First-principles data

compound & space group & case & functional & remark & top optical phonon [cm⁻¹] \\
\hline
Lu$_{2}$Ni$_{3}$MnGe$_{4}$ & P$\bar{4}$m2 & - & MACE-MPA-0 (machine-learned potential) & without LO-TO splitting & 265 \\
LaPdAs & I41md & - & MACE-MPA-0 (machine-learned potential) & without LO-TO splitting & 191 \\
SrCoMgGa$_{2}$ & P4/mmm & - & MACE-MPA-0 (machine-learned potential) & without LO-TO splitting & 352 \\
Sc5In2N7 & C2/m & C2/m order with 38% unlike pairs & PET-OMAD-S (machine-learned potential) & without LO-TO splitting & 619 \\
BaCa2InO4F & I4/mcm & - & SevenNet-0 (machine-learned potential) & without LO-TO splitting & 607 \\
B$_{3}$Al$_{5}$As$_{3}$Bi$_{5}$ & R3m & - & PET-MAD-S 1.6 (machine-learned potential) & without LO-TO splitting & 631 \\
Sr$_{2}$IrPt$_{3}$Al$_{4}$ & P$\bar{4}$m2 & - & PET-OMAD-S (machine-learned potential) & without LO-TO splitting & 345 \\
Ni4ZnO8 & R-3m & - & CHGNet 0.3.0 (machine-learned potential) & without LO-TO splitting & 532 \\